{"formula": "Au8Ga", "sg": "Immm", "xc": "r2SCAN", "ΔEf [eV/atom]": -0.02}
{"formula": "Mn3Ga4", "sg": "C2/m", "xc": "r2SCAN", "ΔEf [eV/atom]": -0.15}
{"formula": "monoclinic Mg₁₆Ag₂₄Ga₈F", "sg": "P2/m", "case": "spin-unpolarized", "xc": "r2SCAN", "ΔEf [eV/atom]": -0.19}
{"formula": "KCaBr3", "sg": "Pnma", "xc": "r²SCAN+rVV10", "ΔEf [eV/atom]": -2.20}
{"formula": "monoclinic Cu(CO)(HSO₄)", "sg": "P2₁/c", "xc": "r²SCAN+rVV10", "ΔEf [eV/atom]": -1.06}
{"formula": "cubic CaCu₆O₈", "sg": "Fm-3m", "xc": "r2SCAN", "ΔEf [eV/atom]": -1.03}
{"formula": "tetragonal K₂SrV₄O₁₂", "sg": "P4/nbm", "xc": "r²SCAN+U", "ΔEf [eV/atom]": -2.57}
{"formula": "triclinic NbSi₇O₁₆", "sg": "P1", "xc": "r2SCAN", "ΔEf [eV/atom]": -2.91}
{"formula": "orthorhombic In₁₁TiW₁₂O₄₈", "sg": "Cmmm", "xc": "r²SCAN+U", "ΔEf [eV/atom]": -2.12}
{"formula": "cubic ordered Ga₀.₈₇₅Al₀.₁₂₅As", "sg": "F-43m", "xc": "r²SCAN+rVV10", "ΔEf [eV/atom]": -0.46}
{"formula": "Zn2NCl", "sg": "Pna21", "xc": "r2SCAN", "ΔEf [eV/atom]": -0.65}
{"formula": "Li2Ti6O13", "sg": "C2/m", "xc": "r2SCAN", "ΔEf [eV/atom]": -3.19}
{"formula": "Lu8ZnAl4O18", "sg": "P21", "case": "no spin", "xc": "r2SCAN", "ΔEf [eV/atom]": -3.46}
{"formula": "cubic ordered BaHf₀.₁₂₅Zr₀.₈₇₅O₃", "sg": "Pm-3m", "xc": "r²SCAN0", "ΔEf [eV/atom]": -3.66}
{"formula": "orthorhombic BaAg₂SnS₄", "sg": "I222", "xc": "r²SCAN+rVV10", "ΔEf [eV/atom]": -0.93}
{"formula": "Cu8In4Al4OTe15", "sg": "P1", "xc": "HSEsol", "ΔEf [eV/atom]": -0.48}
{"formula": "Sr8Y3Cu8RhNb4O32", "sg": "P1", "xc": "r²SCAN+U", "ΔEf [eV/atom]": -2.53}
{"formula": "monoclinic Zr₁₅GaSi₁₆", "sg": "C2", "xc": "r2SCAN", "ΔEf [eV/atom]": -0.86}
{"formula": "Ba2Pd3", "sg": "Cmce", "xc": "r2SCAN", "ΔEf [eV/atom]": -0.63}
{"formula": "Cu12Nb3SbTe16", "sg": "R3m", "case": "no spin", "xc": "HSEsol", "ΔEf [eV/atom]": -0.29}
{"formula": "monoclinic GeSi₂O₆", "sg": "C2", "xc": "PBE0", "ΔEf [eV/atom]": -2.51}
{"formula": "ScTi2O5", "sg": "C2/c", "xc": "r2SCAN", "ΔEf [eV/atom]": -3.43}
{"formula": "triclinic Bi₇IrAs₈S₂₄", "sg": "P1", "xc": "r²SCAN+rVV10", "ΔEf [eV/atom]": -0.25}
{"formula": "CaV2O4", "sg": "Fddd", "xc": "r²SCAN+U", "ΔEf [eV/atom]": -2.73}